Computed values

We ran rVV10 on C18H10Cl2 (P-1, No. 2) (remark: doubtful: the cell isn't fully relaxed) and found that its electron band mass is 4.22 m_0.
We ran LMBJ on BeZn2SeTe2 (P3m1, No. 156) and found that its electron band mass is 0.22 m_0.
When Cs2HgSe2 (C2/m, No. 12) is calculated with mTASK, the electron band mass is 0.70 m_0.
When C18H16S2 (P2_1/c, No. 14) (at a pressure of 3 GPa) is calculated with r2SCAN+rVV10, the electron band mass is 2.25 m_0.
When GaTaO4 (gallium tantalate) (C2/m, No. 12) is calculated with OFR2 (remark: doubtful), the electron band mass is 1.52 m_0.
When Ti2SnZrS8 (P3m1, No. 156) is calculated with rev-vdW-DF2 (remark: doubtful: the gap is so narrow that the bands may be inverted), the electron band mass is 0.74 m_0.
We ran SOGGA11 on CsAu2P (I4_1/amd, No. 141) and found that its electron band mass is 0.47 m_0.
We ran TASK on Ag2HgSnS2Te2 (C2, No. 5) and found that its electron band mass is 0.09 m_0.